DFT results

cubic Ba2LaAsO6 (#225) by DFT (r2SCAN) -> me* (DOS) 1.2 m0, effective density of states at the conduction band edge at 300 K 3.4e+19 cm^-3, CB1–CB2 separation 0.99 eV, hole effective mass 2.6 m0, density-of-states mass md* for holes 8.4 m0, effective density of states for holes at T = 300 K 6.1e+20 cm^-3
Rb3ScCr2S6 (C2/m) by DFT (r2SCAN) -> me* (DOS) 3.7 m0, effective density of states at the conduction band edge at 300 K 1.8e+20 cm^-3, gap to the next-higher conduction band in the same spin channel 0.04 eV, absolute energy difference between the majority- and minority-spin conduction band edges 0.14 eV, hole effective mass 3.2 m0, density-of-states mass md* for holes 3.3 m0
La2Zn2SbAsO2 (P4mm) by DFT (r2SCAN) -> me* (DOS) 0.32 m0, effective density of states at the conduction band edge at 300 K 4.5e+18 cm^-3, CB1–CB2 separation 0.79 eV, hole effective mass 0.37 m0, density-of-states mass md* for holes 1.8 m0, effective density of states for holes at T = 300 K 5.9e+19 cm^-3
Mn3VO8 (Cmc21) by r²SCAN+U -> me* (DOS) 11 m0, effective density of states at the conduction band edge at 300 K 9.6e+20 cm^-3, gap to the next-higher conduction band in the same spin channel 0.00 eV, hole effective mass 13 m0, density-of-states mass md* for holes 15 m0, effective density of states for holes at T = 300 K 1.5e+21 cm^-3
triclinic K7(P6O18)(NO3)·H2O (#1) by DFT (r2SCAN) -> me* (DOS) 22 m0, effective density of states at the conduction band edge at 300 K 2.6e+21 cm^-3, CB1–CB2 separation 1.43 eV, density-of-states mass md* for holes 18 m0, effective density of states for holes at T = 300 K 2e+21 cm^-3, energy separation ΔE to the next valence band 0.29 eV
NaLiNb2O4 (P-3m1) by DFT (r2SCAN) -> me* (DOS) 6.2 m0, effective density of states at the conduction band edge at 300 K 3.9e+20 cm^-3, CB1–CB2 separation 0.00 eV, hole effective mass 0.73 m0, density-of-states mass md* for holes 0.78 m0, effective density of states for holes at T = 300 K 1.7e+19 cm^-3
tetragonal CeHgSbO (#129) by DFT (r2SCAN) -> me* (DOS) 0.83 m0, effective density of states at the conduction band edge at 300 K 1.9e+19 cm^-3, gap to the next-higher conduction band in the same spin channel 0.00 eV, absolute energy difference between the majority- and minority-spin conduction band edges 0.08 eV, hole effective mass 1.4 m0, density-of-states mass md* for holes 1.7 m0
monoclinic SrCu2F6 (#12) by DFT (r2SCAN) -> me* (DOS) 27 m0, effective density of states at the conduction band edge at 300 K 3.5e+21 cm^-3, gap to the next-higher conduction band in the same spin channel 0.00 eV, hole effective mass 46 m0, density-of-states mass md* for holes 24 m0, effective density of states for holes at T = 300 K 2.9e+21 cm^-3
monoclinic Ag2ZrSe2S (#12) by DFT (r2SCAN) -> me* (DOS) 3.7 m0, effective density of states at the conduction band edge at 300 K 1.8e+20 cm^-3, CB1–CB2 separation 0.20 eV, hole effective mass 1.0 m0, density-of-states mass md* for holes 2.0 m0, effective density of states for holes at T = 300 K 7.3e+19 cm^-3
monoclinic BaCaGaF7 (#13) by DFT (r2SCAN) -> me* (DOS) 0.57 m0, effective density of states at the conduction band edge at 300 K 1.1e+19 cm^-3, CB1–CB2 separation 0.18 eV, hole effective mass 37 m0, density-of-states mass md* for holes 15 m0, effective density of states for holes at T = 300 K 1.4e+21 cm^-3
NaPbCuF6 (P312) by DFT (r2SCAN) -> me* (DOS) 8.0 m0, effective density of states at the conduction band edge at 300 K 5.7e+20 cm^-3, gap to the next-higher conduction band in the same spin channel 0.08 eV, hole effective mass 2.0 m0, density-of-states mass md* for holes 5.5 m0, effective density of states for holes at T = 300 K 3.2e+20 cm^-3
monoclinic Sm(OH)2Br (#11) by r²SCAN+rVV10 -> me* (DOS) 0.94 m0, effective density of states at the conduction band edge at 300 K 2.3e+19 cm^-3, CB1–CB2 separation 0.79 eV, hole effective mass 1.5 m0, density-of-states mass md* for holes 2.2 m0, effective density of states for holes at T = 300 K 8.5e+19 cm^-3
hexagonal RbLiSeO4 (#173) by DFT (r2SCAN) -> me* (DOS) 0.64 m0, effective density of states at the conduction band edge at 300 K 1.3e+19 cm^-3, CB1–CB2 separation 0.93 eV, hole effective mass 7.3 m0, density-of-states mass md* for holes 12 m0, effective density of states for holes at T = 300 K 1.1e+21 cm^-3
tetragonal Ba2CaPbF8 (#139) by DFT (r2SCAN) -> me* (DOS) 0.99 m0, effective density of states at the conduction band edge at 300 K 2.5e+19 cm^-3, CB1–CB2 separation 0.98 eV, hole effective mass 2.9 m0, density-of-states mass md* for holes 5.6 m0, effective density of states for holes at T = 300 K 3.4e+20 cm^-3
monoclinic Fe(NH3)2C2O4 (#15) by r²SCAN+U+rVV10 -> me* (DOS) 8.5 m0, effective density of states at the conduction band edge at 300 K 6.2e+20 cm^-3, gap to the next-higher conduction band in the same spin channel 0.20 eV, density-of-states mass md* for holes 35 m0, effective density of states for holes at T = 300 K 5.3e+21 cm^-3, separation of the two highest valence bands in the VBM spin channel 1.00 eV
Fe2CrBr8 (Cm) by r²SCAN+U+rVV10 -> me* (DOS) 17 m0, effective density of states at the conduction band edge at 300 K 1.8e+21 cm^-3, gap to the next-higher conduction band in the same spin channel 0.00 eV, hole effective mass 19 m0, density-of-states mass md* for holes 10 m0, effective density of states for holes at T = 300 K 8.4e+20 cm^-3
orthorhombic Na3WO3N (#31) by DFT (r2SCAN) -> me* (DOS) 0.81 m0, effective density of states at the conduction band edge at 300 K 1.8e+19 cm^-3, CB1–CB2 separation 1.11 eV, hole effective mass 9.6 m0, density-of-states mass md* for holes 15 m0, effective density of states for holes at T = 300 K 1.4e+21 cm^-3
trigonal PbRhTeO6 (#163) by DFT (r2SCAN) -> me* (DOS) 6.9 m0, effective density of states at the conduction band edge at 300 K 4.6e+20 cm^-3, gap to the next-higher conduction band in the same spin channel 0.02 eV, hole effective mass 2.6 m0, density-of-states mass md* for holes 2.7 m0, effective density of states for holes at T = 300 K 1.1e+20 cm^-3
LaInTeO6 (P312) by DFT (r2SCAN) -> me* (DOS) 0.52 m0, effective density of states at the conduction band edge at 300 K 9.5e+18 cm^-3, CB1–CB2 separation 1.72 eV, hole effective mass 4.8 m0, density-of-states mass md* for holes 12 m0, effective density of states for holes at T = 300 K 1.1e+21 cm^-3
monoclinic NaAgZn2Br6 (#15) by r²SCAN+rVV10 -> me* (DOS) 0.31 m0, effective density of states at the conduction band edge at 300 K 4.3e+18 cm^-3, CB1–CB2 separation 1.23 eV, hole effective mass 3.6 m0, density-of-states mass md* for holes 4.5 m0, effective density of states for holes at T = 300 K 2.4e+20 cm^-3
CsTl2UCl6 (R3) by r²SCAN+U -> me* (DOS) 2.9 m0, effective density of states at the conduction band edge at 300 K 1.3e+20 cm^-3, gap to the next-higher conduction band in the same spin channel 0.09 eV, absolute energy difference between the majority- and minority-spin conduction band edges 0.04 eV, density-of-states mass md* for holes 24 m0, effective density of states for holes at T = 300 K 2.9e+21 cm^-3
trigonal TlLaBr (#164) by r²SCAN+rVV10 -> me* (DOS) 1.9 m0, effective density of states at the conduction band edge at 300 K 6.3e+19 cm^-3, CB1–CB2 separation 0.64 eV, hole effective mass 0.76 m0, density-of-states mass md* for holes 0.70 m0, effective density of states for holes at T = 300 K 1.5e+19 cm^-3
monoclinic Ag2CrO5 (#15) by DFT (r2SCAN) -> me* (DOS) 8.2 m0, effective density of states at the conduction band edge at 300 K 5.9e+20 cm^-3, gap to the next-higher conduction band in the same spin channel 0.01 eV, hole effective mass 1.2 m0, density-of-states mass md* for holes 3.2 m0, effective density of states for holes at T = 300 K 1.5e+20 cm^-3
monoclinic RbKSiSe3 (#12) by r²SCAN+rVV10 -> me* (DOS) 1.0 m0, effective density of states at the conduction band edge at 300 K 2.6e+19 cm^-3, CB1–CB2 separation 0.89 eV, hole effective mass 1.8 m0, density-of-states mass md* for holes 1.7 m0, effective density of states for holes at T = 300 K 5.5e+19 cm^-3
hexagonal FrNpS2 (#194) by r²SCAN+rVV10 -> me* (DOS) 0.77 m0, effective density of states at the conduction band edge at 300 K 1.7e+19 cm^-3, gap to the next-higher conduction band in the same spin channel 0.04 eV, hole effective mass 0.88 m0, density-of-states mass md* for holes 2.8 m0, effective density of states for holes at T = 300 K 1.2e+20 cm^-3
trigonal LiTlZrF6 (#163) by DFT (r2SCAN) -> me* (DOS) 3.3 m0, effective density of states at the conduction band edge at 300 K 1.5e+20 cm^-3, CB1–CB2 separation 0.04 eV, hole effective mass 1.8 m0, density-of-states mass md* for holes 2.1 m0, effective density of states for holes at T = 300 K 7.7e+19 cm^-3
triclinic AgHg(BF4)F2 (#1) by r²SCAN+rVV10 -> me* (DOS) 0.80 m0, effective density of states at the conduction band edge at 300 K 1.8e+19 cm^-3, CB1–CB2 separation 3.51 eV, hole effective mass 37 m0, density-of-states mass md* for holes 26 m0, effective density of states for holes at T = 300 K 3.4e+21 cm^-3
monoclinic Ca4Te3Br2 (#12) by r²SCAN+rVV10 -> me* (DOS) 0.83 m0, effective density of states at the conduction band edge at 300 K 1.9e+19 cm^-3, CB1–CB2 separation 0.76 eV, hole effective mass 0.77 m0, density-of-states mass md* for holes 1.2 m0, effective density of states for holes at T = 300 K 3.3e+19 cm^-3
monoclinic La2NiRuO6 (#14) by r²SCAN+U -> me* (DOS) 1.2 m0, effective density of states at the conduction band edge at 300 K 3.5e+19 cm^-3, gap to the next-higher conduction band in the same spin channel 0.11 eV, absolute energy difference between the majority- and minority-spin conduction band edges 1.28 eV, hole effective mass 3.6 m0, density-of-states mass md* for holes 2.9 m0
NaCd2InO4 (I-42m) by DFT (r2SCAN) -> me* (DOS) 0.21 m0, effective density of states at the conduction band edge at 300 K 2.4e+18 cm^-3, CB1–CB2 separation 4.73 eV, hole effective mass 2.1 m0, density-of-states mass md* for holes 3.6 m0, effective density of states for holes at T = 300 K 1.7e+20 cm^-3
orthorhombic RbKBeH4 (#63) by DFT (r2SCAN) -> me* (DOS) 0.76 m0, effective density of states at the conduction band edge at 300 K 1.7e+19 cm^-3, CB1–CB2 separation 0.12 eV, hole effective mass 1.7 m0, density-of-states mass md* for holes 1.7 m0, effective density of states for holes at T = 300 K 5.6e+19 cm^-3
triclinic C6H2O2Cl4·3H2O (#2) by r²SCAN+rVV10 -> me* (DOS) 1.7 m0, effective density of states at the conduction band edge at 300 K 5.4e+19 cm^-3, CB1–CB2 separation 0.12 eV, hole effective mass 5.4 m0, density-of-states mass md* for holes 6.8 m0, effective density of states for holes at T = 300 K 4.5e+20 cm^-3